DFT results

According to a study of an altermagnet's splitting in HSE06 (with r²SCAN+U+rVV10's k-mesh correction), Ca2Fe2O5 in Pmc2_1 has a mean AM spin splitting at the HSE06 level of 0.033 eV.
At the a study of an altermagnet's splitting in HSE06 (with r²SCAN+U's k-mesh correction) level, VF2 in Pbcn (remark: from a coarse k-mesh) shows a mean AM spin splitting at the HSE06 level of 0.006 eV.
According to a test of r²SCAN's magnetic order (no splitting calculated), Ca2PtRhO6 in P2_1/c has a mean AM spin splitting at the HSE06 level of 0.000 eV.
According to a test of r²SCAN's magnetic order (no splitting calculated), RbCuCl2F in C2/c has a mean AM spin splitting at the HSE06 level of 0.000 eV.